First-principles data

Within DFT-PBEsol, the (112̄0) face of Ba-Au-Sn compound BaAuSn (space group P6̄m2) (7.3 Å film) is found to have an average DOS within approximately ±0.2 eV of the Fermi level of 0.674 states/eV per atom. L21 Cu₂InMn was studied in DFT-r2SCAN, where its average DOS within approximately ±0.2 eV of the Fermi level equals 0.331 states/eV per atom, its avg. Fermi velocity vF equals 8.347 10⁵ m/s, its spin polarisation near the Fermi level equals -20.79 % and its maximum spin magnetic moment on a single atom equals 4.064 μ_B. The (110) face of Mn-Co compound Mn₃Co₂ (space group C2/m) (8.8 Å film) was studied in DFT-PBEsol (remark: doubtful), where its average DOS within approximately ±0.2 eV of the Fermi level equals 1.678 states/eV per atom. Within r2SCAN-L, the (100) face of Ni-Al compound Ni₅Al₃ (space group Pbam) (9.9 Å film) is found to have an average DOS within approximately ±0.2 eV of the Fermi level of 0.556 states/eV per atom. The (110) face of Hf-Nb-Ga compound Hf₂NbGa (space group P4/mmm) (12.1 Å film) was studied in BEEF-vdW, where its average DOS within approximately ±0.2 eV of the Fermi level equals 1.157 states/eV per atom. Within DFT-HSE06, the (11-20) surface of Fe2Si (space group P-3m1) (7.8 Å film) is found to have an average DOS within approximately ±0.2 eV of the Fermi level of 0.275 states/eV per atom, a spin polarisation near the Fermi level of 1.97 % and a maximum spin magnetic moment on a single atom of 3.154 μ_B. The (110) face of manganese mononitride (space group I4/m) (10.5 Å film) was studied in DFT-HSE06, where its average DOS within approximately ±0.2 eV of the Fermi level equals 0.296 states/eV per atom. The (100) surface of Sc2NiCu6 (space group C2/m) (10.9 Å film) was studied in r2SCAN+rVV10, where its average DOS within approximately ±0.2 eV of the Fermi level equals 0.474 states/eV per atom. The (100) face of ditantalum silicide (space group Pnma) (6.7 Å film) was studied in MS-PBEl, where its average DOS within approximately ±0.2 eV of the Fermi level equals 0.728 states/eV per atom. the titanium rhodium nitride Ti₂RhN (space group R3̄m) was studied in HISS, where its average DOS within approximately ±0.2 eV of the Fermi level equals 0.521 states/eV per atom and its avg. Fermi velocity vF equals 4.333 10⁵ m/s. Within DFT-PBEsol, the (110) face of Au-Cu-Zn compound AuCu₂Zn (space group Pmm2) (8.7 Å film) (remark: doubtful) is found to have an average DOS within approximately ±0.2 eV of the Fermi level of 0.316 states/eV per atom. Within SOGGA, the (110) face of Ti-Nb-Pd compound Ti₂NbPd (space group P4/mmm) (11.2 Å film) is found to have an average DOS within approximately ±0.2 eV of the Fermi level of 1.329 states/eV per atom.